Compound, Symmetry, Method, Remark, net magnetic moment μ [μB/atom]
Hf2SeBr5, Amm2, r²SCAN+rVV10, -, 0.03
Y5RuGa, C2, DFT (r2SCAN), -, 0.05
Mg2NiSn, F-43m, r²SCAN+rVV10, -, 0.00
CsNbB2O6, Cm, optB86b-vdW, -, 0.00
WOsAl, P4/nmm, DFT (r2SCAN), -, 0.00
NaErMg2, Fm-3m, DFT (r2SCAN), 4f moments left out, 0.00
TlAcTe2, R3m, r²SCAN+rVV10, -, 0.00
LiCaCd, Imm2, DFT (r2SCAN), -, 0.00